Compound	System	Functional	Remark	Result
e + Ru(C4H6)(CO)2 → CO + Ru(C4H6)(CO)+ + 2e (dissociative ionization, gas phase)	ligand: butadiene	B2GP-PLYP-D3(BJ)//ωB97X-D3(BJ)	not checked against measurements	reaction threshold energy from thermochemistry at 0 K 9.27 eV
cubic In2O3	fluorine substitutional on oxygen paired with a magnesium substitutional on indium (FO–MgIn), charge 0, on the In site with 6 O at 2.18 Å, atom: Mg with 5 O at 2.06 to 2.14 Å and 1 F at 2.17 Å, part of the defect	PBEsol ΔSCF on r²SCAN geometries	such values missed their lab check, which had only other elements; the frozen core may make Mg's shifts 10 to 20% too large	Mg 2p core-level shift with respect to Mg_In in the -1 charge state 0.50 eV
a-SiO2 (4.1 OH/nm²)	reaction O-H* + MoO2Cl2 → O-MoO2Cl* + HCl at a full inhibitor layer of 2,2,6,6-tetramethyl-3,5-heptanedione (enol) (bound by Hthd + OH* → C11H19O2* + H2O; 1.4 per nm²), 1.45 nm² cell, gas at 10 Pa	transition-state theory on ωB97M-V//r²SCAN+rVV10	not checked against measurements; one patch of a glass that a learned potential made; the reference layer relaxed to a lower form; the slab has a lower form; with estimated vibrations	log10 of the site-normalized net reaction rate in s⁻¹ at 250 °C, with competing channels neglected -1.7; log10 of the site-normalized net reaction rate in s⁻¹ at 400 °C, with competing channels neglected -1.5; log10 of the site-normalized net reaction rate in s⁻¹ at 550 °C, with competing channels neglected -1.3
rearranged, fluorinated (110) surface of rutile TiO2 with terminal and bridging fluorine, after adsorbing 7.0 molecules of HF per square nanometer	removal of one surface atom as TiF4(g), 1.15 nm² cell	rev-vdW-DF2//r²SCAN+rVV10	not checked against measurements; a rebuilt layer, which a real surface needn't reach; an upper bound; sensitive to the slab's thickness	ΔE_removal at the most favorable site found, with any ligands drawn from the surface 1.06 eV